Simulation summary

When an O atom (bonded to 1 Ga and 3 Zn at 1.92 to 2.02 Å) in amorphous In-Ga-Zn oxide (In:Ga:Zn = 3:1:2) (defect-free, quenched sample 3) is calculated with r2SCAN (remark: such values missed their lab check; a learned potential made the glass), the ¹⁷O QCC (C_Q) is 0.74 MHz and the asymmetry parameter η of the electric field gradient tensor is 0.39.
We ran HSE06 on r²SCAN geometries on an O atom (bonded to 1 In, 1 Ga and 1 Zn; 3.50 Å from the defect) at an O vacancy holding two H (charge 0; as two H on metals; the missing O was bonded to 1 Ga and 2 Zn; nearest metals Zn at 1.7 Å, Ga at 2.2 Å, Zn at 2.6 Å, Zn at 3.3 Å and Ga at 3.7 Å) in a-InGaZnO₄ (low density, 5.53 g/cc) (remark: such values missed their lab check; a learned potential made the glass; includes a lasting rearrangement of the glass) and found that its ¹⁷O QCC (C_Q) is 5.17 MHz.
When an O atom (bonded to 4 Zn; 3.86 Å from the defect) at interstitial H (charge +1; as a hydroxyl; nearest metals Zn at 2.4 Å, Zn at 2.6 Å, Zn at 2.6 Å, Zn at 2.6 Å and Zn at 2.7 Å) in amorphous Ga-Zn-O with Ga:Zn = 1:5 is calculated with HSE06 on r²SCAN geometries (remark: such values missed their lab check; a learned potential made the glass), the ¹⁷O QCC (C_Q) is 2.77 MHz.
When an O atom (bonded to 1 In and 2 Zn; to 2 In and 1 Zn without the defect; 3.91 Å from the defect) at an O vacancy holding one H (charge -1; as H on metal; the missing O was bonded to 1 In, 1 Ga and 1 Zn; nearest metals Ga at 1.8 Å, Zn at 2.0 Å, In at 2.5 Å, Zn at 3.0 Å and Zn at 3.3 Å) in amorphous In-Ga-Zn-O (In:Ga:Zn = 2:1:2) is calculated with r2SCAN (remark: such values missed their lab check; a learned potential made the glass; it may ionize in a larger cell; metals trap two of the electrons, and in HSE06 such forms are almost never as stable as charge +1; includes a lasting rearrangement of the glass), the ¹⁷O QCC (C_Q) is 3.75 MHz and the asymmetry parameter η of the electric field gradient tensor is 0.85.